Computed values

formula & symmetry & system & method & mean density of states in a window of roughly ±0.4 eV centred on E$_F$ [states/eV per atom] \\
\hline
tungsten molybdenum nitride WMoN$_2$ & P6$_3$/mmc, hexagonal & O substituting for N, 1-in-16 replacement & PBE & 0.403 \\
intermetallic Ag$_2$Ga & P-62m, hexagonal & - & RPBE & 0.301 \\